First-principles data

With HISS, we obtain for In4N3As [P3m1] (-3.6% uniaxial strain along [0001]) (remark: doubtful) an energy relative to the unstrained structure of 13.05 meV atom⁻¹.
With rVV10, we obtain for WMo2S5Te [P3m1] (+0.5% biaxial strain in the (0001) plane) an energy relative to the unstrained structure of 0.670 meV atom⁻¹ and an avg. in-plane stress (+ = tension) of 1.093 GPa.
With r2SCAN, we obtain for GeSi10C [P3m1] (+1.5% biaxial strain in the (11-20) plane) an energy relative to the unstrained structure of 5.459 meV atom⁻¹ and an avg. in-plane stress (+ = tension) of 3.142 GPa.
Calculations on Sr4CdHgAs4 [Cm] (+1% biaxial strain in the (001) plane) with PET-OMat-S (machine-learned potential) yield an energy relative to the unstrained structure of 1.449 meV atom⁻¹ and an avg. in-plane stress (+ = tension) of 0.767 GPa.